First-principles data

tetragonal TiAl3 [I4/mmm, No. 139], V_Ti–He complex, helium with 12 Al in its first coordination shell by r2SCAN+rVV10 on rescaled r2SCAN geometries (remark: not checked against measurements) => binding energy of interstitial helium to the vacancy excluding ZPE (positive for attraction) 2.54 eV, vacancy trap binding energy for the helium interstitial (attraction positive, r2SCAN ZPVE included) 2.56 eV
AuAl2 [Fm-3m], He trapped at a vacancy of Al, He next to 7 Al and 6 Au by PBEsol on rescaled r2SCAN geometries (remark: not checked against measurements; a site further from the vacancy may bind it more) => binding energy of interstitial helium to the vacancy excluding ZPE (positive for attraction) 0.01 eV, vacancy trap binding energy for the helium interstitial (attraction positive, r2SCAN ZPVE included) 0.02 eV
tetragonal Ti2N [P42/mnm, No. 136], V_Ti–He complex, helium with 3 N in its first coordination shell by PBEsol on rescaled r2SCAN geometries (remark: not checked against measurements) => binding energy of interstitial helium to the vacancy excluding ZPE (positive for attraction) 1.73 eV, vacancy trap binding energy for the helium interstitial (attraction positive, r2SCAN ZPVE included) 1.70 eV
cubic NiAl [Pm-3m, No. 221], V_Ni–He complex, He with 8 Al and 6 Ni neighbors by r2SCAN+rVV10 on rescaled r2SCAN geometries (remark: not checked against measurements) => binding energy of interstitial helium to the vacancy excluding ZPE (positive for attraction) 3.11 eV, vacancy trap binding energy for the helium interstitial (attraction positive, r2SCAN ZPVE included) 3.11 eV
tetragonal WSi2 [I4/mmm, No. 139], V_Si–He complex, He with 9 Si and 5 W neighbors by DFT-r2SCAN (remark: not checked against measurements) => binding energy of interstitial helium to the vacancy excluding ZPE (positive for attraction) 3.83 eV, ZPE-corrected binding energy of interstitial helium to the vacancy (positive for attraction) 3.87 eV